Calculated properties

compound; symmetry; functional; incompressibility [GPa]
trigonal Ti3LiS6; P-3m1; PBE+D3(BJ); 54